| formula | case | method | remark | result |
|---|---|---|---|---|
| Ni(Me-amd)2 adsorbed on Ni/Si-terminated NiSi(111) precovered with 5.2 Cl per nm² | 1.54 nm² cell, Me-amd: N,N'-dimethylacetamidinate | rev-vdW-DF2 | the layer rearranges into a higher form than its reference, and a lower one may exist; the search may have missed a lower arrangement of the layer | smallest bond length between Ni of the adsorbate and Si of the surface 2.14 Å; d_min(Ni_ads-Ni_surf) 2.56 Å; smallest bond length between N of the adsorbate and Si of the surface 1.84 Å; smallest bond length between N of the adsorbate and Ni of the surface 2.00 Å; longest Ni-N bond length in the adsorbate 2.19 Å; longest C-N bond length in the adsorbate 1.47 Å |
| Ni(CO)/Si-covered δ-Ni2Si(100) (b < a < c, Ni-terminated, 15.3 Si/nm²) | 1.05 nm² cell | rev-vdW-DF2 | - | smallest bond length between Ni of the adsorbate and Si of the surface 2.18 Å; Ni-C bond length of the adsorbed species 1.78 Å; C-O bond length of the adsorbed species 1.15 Å |